Calculated properties

* Fe₂Pd₃Zn (P4/mmm): r²SCAN+rVV10 calculated band gap E_g 0.00 eV
* AuCu₅In₂ (I4/mmm): r²SCAN+SOC calculated band gap E_g 0.00 eV
* Ba2TaMnO6 (Fm-3m): r2SCAN (remark: not the ground state) calculated band gap E_g 0.00 eV
* rutile iridium(IV) oxide, -1.2% biaxial strain in the (110) plane: r2SCAN calculated band gap E_g 0.00 eV; vs expt.: unstrained IrO2 (rutile, P42/mnm): band gap = 0 eV (metallic, no gap)